Simulation summary

We ran learned potential, on a structure that it relaxed and DFT didn't on the (110) facet of MgHgPb (P4mm) and found that its adsorption energy of O by a learned potential, on a structure that it relaxed and DFT didn't is -1.15 eV.